First-principles data

Compound, System, Functional, Remark, Total spin population on the As atoms [electrons], Total spin population on the Ga atoms [electrons]
gallium arsenide, "v(As)–v(Ga) center, q = -1, S = 1/2, approximate Cs symmetry", HSE06, this charge is never the stable one, 0.27, 0.73